- HfMgNa2Te4 (P2/m): LDA (remark: without LO-TO splitting) highest-frequency Γ mode without LO–TO splitting 236 cm-1
- PtLaP (P63/mmc), using the LaPtAs cell parameters: HSE06 calculated band-gap energy 0.00 eV
- NiPt2Au9 (C2/m): PET-OMat-S (machine-learned potential) average volume per atom 16.9 Å³ per atom
- Ta4NbW5 (P4/mmm): AM05 density of electronic states g(E) within roughly 0.2 eV on either side of the Fermi level 0.703 states/eV per atom